First-principles data

Task: estimate the r²SCAN result for Ar trapped at a vacancy of Co in cobalt monoaluminide in No. 221 (remark: not checked against measurements; run without spin, though r2SCAN would give the crystal moments; the small cell strains the interstitial, raising its energy).
Answer: common logarithm of the vacancy content per matrix atom that puts half of the Ar in Ar–vacancy complexes at 100 °C -71.5, common logarithm of the vacancy content per matrix atom that puts half of the Ar in Ar–vacancy complexes at 400 °C -39.6 and common logarithm of the vacancy content per matrix atom that puts half of the Ar in Ar–vacancy complexes at 800 °C -24.8

Task: estimate the r²SCAN result for Ar trapped at a vacancy of Ir in iridium(IV) oxide in No. 136 (remark: not checked against measurements).
Answer: common logarithm of the vacancy content per matrix atom that puts half of the Ar in Ar–vacancy complexes at 100 °C -61.8, common logarithm of the vacancy content per matrix atom that puts half of the Ar in Ar–vacancy complexes at 400 °C -34.6 and common logarithm of the vacancy content per matrix atom that puts half of the Ar in Ar–vacancy complexes at 800 °C -22.0

Q: What does r²SCAN give for Ar trapped at a vacancy of Si in TiSi2 in Fddd (remark: not checked against measurements; the small cell strains the interstitial, raising its energy)?
A: The common logarithm of the vacancy content per matrix atom that puts half of the Ar in Ar–vacancy complexes at 100 °C is -62.2, the common logarithm of the vacancy content per matrix atom that puts half of the Ar in Ar–vacancy complexes at 400 °C is -34.5 and the common logarithm of the vacancy content per matrix atom that puts half of the Ar in Ar–vacancy complexes at 800 °C is -21.7.

Q: What does r2SCAN+rVV10 on rescaled r2SCAN geometries give for Ar trapped at a vacancy of Si in ruthenium monosilicide in No. 221 (remark: not checked against measurements; the small cell strains the interstitial, raising its energy)?
A: The common logarithm of the vacancy content per matrix atom that puts half of the Ar in Ar–vacancy complexes at 100 °C is -87.2, the common logarithm of the vacancy content per matrix atom that puts half of the Ar in Ar–vacancy complexes at 400 °C is -47.9 and the common logarithm of the vacancy content per matrix atom that puts half of the Ar in Ar–vacancy complexes at 800 °C is -29.6.